HfV2Al2In2 in Imm2 by LDA (remark: doubtful: it includes the strain energy of another functional's geometry) -> excess enthalpy over a mechanical mixture of I4/mmm HfV2In4 and I4/mmm HfV2Al4 22.68 meV per atom